Calculated properties

* Co₂MnNiRu₄ in Amm2: r2SCAN+rVV10 N(E) within ~0.2 eV of EF 1.109 states/eV per atom, spin polarization P close to the Fermi level -3.30 %, largest on-site spin moment 3.184 Bohr magnetons
* Co₂Ge₄Ti₃ in C2/m: PBEsol N(E) within ~0.2 eV of EF 0.671 states/eV per atom
* O₂P₂Se in I4/mmm: r2SCAN N(E) within ~0.2 eV of EF 0.115 states/eV per atom
* AgCo₄Ni₃ in C2/m: r2SCAN N(E) within ~0.2 eV of EF 1.007 states/eV per atom, spin polarization P close to the Fermi level -72.39 %, largest on-site spin moment 1.960 Bohr magnetons
* O₄Sr₂W in I4/mmm: r2SCAN N(E) within ~0.2 eV of EF 0.310 states/eV per atom
* Cd₃Se₂SnTe₂ in R3m, using the Pb₃SnSe₂Te₂ cell parameters: vdW-DF-cx N(E) within ~0.2 eV of EF 0.040 states/eV per atom
* Au₂Cu₃Pd₃ in Cmmm, +2% biaxial strain parallel to (001), zero out-of-plane strain: r2SCAN N(E) within ~0.2 eV of EF 0.413 states/eV per atom, average in-plane normal stress (+ tensile, − compressive) 6.257 GPa
* AsBi₂In₄N in P3m1, using the In₄NAsSb₂ cell parameters: r2SCAN N(E) within ~0.2 eV of EF 0.249 states/eV per atom
* GdNSc₂Zn in P4/mmm, at 2.5 GPa: HSE06 N(E) within ~0.2 eV of EF 0.449 states/eV per atom, spin polarization P close to the Fermi level -32.43 %, largest on-site spin moment 7.030 Bohr magnetons
* PtS₂TaTe₂ in P2/m: r2SCAN+rVV10 N(E) within ~0.2 eV of EF 0.610 states/eV per atom
* K₃MoTe₄ in I4̄3m: r2SCAN N(E) within ~0.2 eV of EF 0.436 states/eV per atom, spin polarization P close to the Fermi level 100 %, largest on-site spin moment 0.975 Bohr magnetons
* NbVF6 in Fm-3m: LDA+U (remark: not the ground state) N(E) within ~0.2 eV of EF 0.791 states/eV per atom, spin polarization P close to the Fermi level -99.99 %, largest on-site spin moment 2.560 Bohr magnetons